Simulation summary

1. bare W(110), reaction [C4H10Si]H* + HfCl4 → [C4H10Si]HfCl3* + HCl at a full inhibitor layer of butylsilane (bound by SiH3(nBu) → SiC4H11* + ½ H2; 4.7 per nm²), less one molecule per cell,, 1.48 nm² cell: optB88-vdW//r2SCAN+rVV10 (remark: not checked against measurements; the reference layer relaxed to a lower form; the top may be a constrained point on the way into the layer) energy of the transition state with respect to the separated reactants -0.28 eV
2. amorphous SiO2 with 4.1 OH per nm², dicobalt hexacarbonyl tert-butylacetylene adsorbed on a full inhibitor layer of (dimethylamino)trimethylsilane (bound by SiMe3(NMe2) + H* → SiC3H9* + C2H7N; 2.8 per nm²), 1.45 nm² cell: r2SCAN+rVV10 (remark: one patch of a glass that a learned potential made; the slab has a lower form) nearest-neighbor distance from the molecule's O to inhibitor H 2.50 angstrom, precursor Co height relative to the top of the undisturbed layer (highest heavy atom) 1.9 angstrom, net Bader charge of the adsorbed molecule -0.02 e
3. clean (111) surface of copper, reaction HfCp(NMe2)3 → C11H22HfN3* + H* (by C-H scission; HfCp(NMe2)3 = (cyclopentadienyl)tris(dimethylamido)hafnium) at a full inhibitor layer of isopropanol (bound by iPrOH → C3H7O* + ½ H2; 3.4 per nm²), in-plane cell area 1.48 nm², pressure of the gas 10 Pa: transition-state theory on optB88-vdW//r2SCAN+rVV10 (remark: not checked against measurements; a product has no bond to the surface, and might desorb; the inhibitors move aside, over an unknown barrier; with estimated vibrations) decadic logarithm of the reverse reaction rate constant, k in s⁻¹, at 250 °C 11.5
4. amorphous Si3N4 slab terminated by F (4.3 per nm²) and NH (4.3 per nm²), bis(ethylcyclopentadienyl)ruthenium adsorbed, lateral cell area: 1.16 nm²: transition-state theory on optB88-vdW//r2SCAN+rVV10 (remark: not checked against measurements; crowded by its periodic images; one patch of a glass that a learned potential made; the slab has a lower form) Arrhenius E_des for intact molecular desorption at 250 °C 0.97 eV, log10 of the first-order rate constant for molecular desorption in s⁻¹ at 150 °C 5.8, log10 of the first-order rate constant for molecular desorption in s⁻¹ at 250 °C 8.0, log10 of the first-order rate constant for molecular desorption in s⁻¹ at 350 °C 9.5, log10 of the first-order rate constant for molecular desorption in s⁻¹ at 450 °C 10.6